Computed values

non-crystalline Si3N4 with 4.3 surface NH2 and 4.3 surface NH per square nanometer, reaction N-H* + SiCl4 → N-SiCl3* + HCl, 1.16 nm² cell, gas at 10 Pa by transition-state theory on optB88-vdW//r2SCAN+rVV10 (remark: r2SCAN+rVV10 missed its lab check on sticking probabilities; a lower path may exist; an adduct forms first, over the path's highest saddle; includes a surface proton's move; its edge-sharing tetrahedra may be unusually reactive; one patch of a glass that a learned potential made; the adsorbed by-product has given its proton to another atom; the slab has a lower form) -> log10 of the net rate per site in s⁻¹, ignoring competing reactions (150 °C) 3.2, log10 of the net rate per site in s⁻¹, ignoring competing reactions (250 °C) 2.6, log10 of the net rate per site in s⁻¹, ignoring competing reactions (350 °C) 2.2, log10 of the net rate per site in s⁻¹, ignoring competing reactions (450 °C) 1.9
clean (110) surface of tungsten, HfCl4 adsorbed on a full inhibitor layer of benzoic acid (bound by PhCOOH → C7H5O2* + ½ H2; 2.0 per nm²), less one molecule per cell,, 1.48 nm² cell by rev-vdW-DF2//r2SCAN+rVV10 (remark: not checked against measurements) -> molecular adsorption energy (negative if bound) -3.14 eV
SiO2 (amorphous, dried, strained exposed Si, 1.4 free OH/nm²), reaction O-H* + RuCp2 → O-Ru(C5H5)* + CpH (RuCp2 = bis(cyclopentadienyl)ruthenium), 1.45 nm² cell by rev-vdW-DF2//r2SCAN+rVV10 (remark: r2SCAN+rVV10 missed its lab check on barriers; one patch of a glass that a learned potential made; the slab has a lower form) -> activation barrier (from the adsorbed state) 1.87 eV, transition-state energy (relative to the separated reactants) 1.14 eV
bare Cu(111), reaction RuCpEt(CO)2 → Ru(C5H5)Et(CO)* + CO* (RuCpEt(CO)2 = dicarbonyl(cyclopentadienyl)(ethyl)ruthenium) at a full inhibitor layer of aniline (bound by aniline → C6H6N* + ½ H2; 5.4 per nm²), 1.48 nm² cell by rev-vdW-DF2//r2SCAN+rVV10 (remark: not checked against measurements; a structure isn't fully relaxed; a surface atom is drawn up, over an unknown barrier; from a constrained structure, not a true saddle; its electronic state is in doubt) -> transition-state energy (relative to the separated reactants) 2.48 eV, activation barrier (from the adsorbed state) 2.91 eV, shift of the transition-state energy by the inhibitor (inhibited less uninhibited surface, each at its best site) 2.65 eV
amorphous HfO2 with 6.7 F per nm², reaction F* + MoO2Cl2 → MoO2FCl2* (bound by one of its O in the place of that F), 1.19 nm² cell by optB88-vdW//r2SCAN+rVV10 (remark: not checked against measurements; one patch of a glass that a learned potential made; the slab has a lower form) -> reaction energy (from the separated reactants to the adsorbed products) -0.84 eV
Si(100)-(2×1), with one H on each dimer atom, carrying the product of Ru(chd)(CO)3 → Ru(chd)(CO)2* + CO, reaction RuH(chd)(CO)2* + H2 → RuH(chd)(CO)(H2)* + CO, 1.18 nm² cell by HSE06-D3(BJ)//r2SCAN+rVV10 (remark: not checked against measurements; an unconfirmed saddle; other bonds change too; the saddle may be that of another motion) -> activation barrier (from the adsorbed state) 1.69 eV, transition-state energy (relative to the separated reactants) 1.61 eV
bare Co(0001), bis(cyclopentadienyl)cobalt adsorbed on a full inhibitor layer of butanethiol (bound by BuSH → C4H9S* + ½ H2; 6.1 per nm²), less one molecule per cell,, 1.47 nm² cell by rev-vdW-DF2//r2SCAN+rVV10 (remark: not checked against measurements; its electronic state is in doubt) -> molecular adsorption energy (negative if bound) -0.44 eV
amorphous MoO3 with 4.1 OH per nm² (a model of molybdenum's native oxide), H2 adsorbed on a full inhibitor layer of butanethiol (bound by BuSH + OH* → C4H9S* + H2O; 4.1 per nm²), 1.46 nm² cell by transition-state theory on optB88-vdW//r2SCAN+rVV10 (remark: r2SCAN+rVV10 missed its lab check on layers' densities and losses; one patch of a glass that a learned potential made) -> Arrhenius activation energy of molecular desorption (250 °C) 0.01 eV, log10 of the rate constant of molecular desorption in s⁻¹ (150 °C) 12.6, log10 of the rate constant of molecular desorption in s⁻¹ (250 °C) 12.7, log10 of the rate constant of molecular desorption in s⁻¹ (350 °C) 12.7, log10 of the rate constant of molecular desorption in s⁻¹ (450 °C) 12.7